DFT results

crystal & space group & case & functional & remark & lowest phonon scattering resonance frequency (sharp or broad) from phase-shift analysis [THz] \\
\hline
monoclinic gallium(III) oxide & - & lithium interstitial (Li(i)), charge state +1 & HSE06 (partly with r2SCAN force constants) + T-matrix & not checked against measurements; the defect's scattering is probably a little low; a charged defect's resonance can depend on the cell's size & 2.7 \\
wurtzite gallium nitride & P6_3mc & lead substituting for gallium (Pb(Ga)), charge state -1 & PBEsol (partly with r2SCAN force constants) + T-matrix & not checked against measurements; the defect's scattering is probably a little low; a charged defect's resonance can depend on the cell's size & 1.9 \\